First-principles data

PBE0-D3(BJ) predicts that the gas-phase reaction Y(SiH3)3 → Y(SiH3)2 + SiH3 (remark: not checked against measurements) has a ΔS(298 K, 1 bar) for the reaction of 138 J/(mol K).

rev-vdW-DF2 gives the band of the Si-O stretch of OH bonded to Si (mixed with the motion of the slab's own bonds; bend of OH bonded to Si; 7 modes per cell) at the reacting site after the step Sn-O-H* + HfCl4 → Sn-O-HfCl3* + HCl (earlier: SnCl4 binds at O-H and loses Cl as HCl, then H2O replaces the grafted group's Cl with OH, releasing HCl (three times)) on low-cristobalite SiO₂(101) (single-silanol coverage: 4.9 nm⁻²) (1.6 nm² supercell) (remark: the product may have lower forms) a bond length averaged over the stretching bonds of 1.632 Å.

rev-vdW-DF2 predicts that gaseous Co(C12H28NSi2)2 (C12H28NSi2 has SMILES CC(C)(C)C(=C[Si](C)(C)C)[N-][Si](C)(C)C) (from the crystal with space group C2/c, Z = 2 per primitive cell) has a μ of 0.01 D, a mean Co-N bond length of 1.862 Å and a mean Co-C bond length of 2.050 Å.

HSE06 on r2SCAN geometries predicts that an In atom (bonded to 6 O; 2.90 Å from the defect) at two interstitial H from a split H2 (charge 0; as one H on metal and a hydroxyl; the metals nearest to either H are In at 1.7 Å, In at 2.7 Å, In at 2.8 Å, In at 2.9 Å and In at 3.2 Å) in amorphous form of In₂O₃ (remark: such values missed their lab check, which had only other elements; a learned potential made the glass; includes a lasting rearrangement of the glass) has a C_Q (e²qQ/h) of ¹¹⁵In of 166 MHz.